Simulation summary

At the r2SCAN+rVV10 level, a surface Hf atom (bonded to 6 O, and to S of the adsorbate; 1.3 Å below the adsorbate-free surface's top heavy atom) beside reacted MeSH (split into CH3S (on Hf) and H (on O)) on pristine monoclinic HfO2(-111) (adsorbed at a surface density of 0.76 × 10¹⁴ per cm²) (remark: other products may be lower) shows a shortest bond length Hf-O of 2.06 Å, a longest bond length Hf-O of 2.23 Å and a bond length Hf-S (to the adsorbate) of 2.60 Å.